First-principles data

Q: What does RPA@r²SCAN give for Mo4IrRh3 (space group I4/mmm)?
A: The mixing energy relative to MoIr and MoRh in the P4/mmm structure is -25.39 meV atom⁻¹.